DFT results

crystal; symmetry; theory; result
WPdBaO6; #149; DFT-r2SCAN; "electrons per atom (filled shells, Ba 5p) 5.9; band centre from the valence band top (filled shells, Ba 5p) -10.60 eV; electrons per atom (filled shells, Pd 4d) 7.8; band centre from the valence band top (filled shells, Pd 4d) -3.59 eV; electrons per atom (filled shells, W 5d) 3.0; band centre from the valence band top (filled shells, W 5d) -4.60 eV"
Na3Ac2(BO3)3; Amm2; DFT-r2SCAN; "electrons per atom (filled shells, Ac 6d) 1.1; band centre from the valence band top (filled shells, Ac 6d) -2.73 eV; electrons per atom (filled shells, Ac 5f) 0.4; band centre from the valence band top (filled shells, Ac 5f) -2.27 eV; electrons per atom (filled shells, B 2p) 1.1; band centre from the valence band top (filled shells, B 2p) -3.85 eV"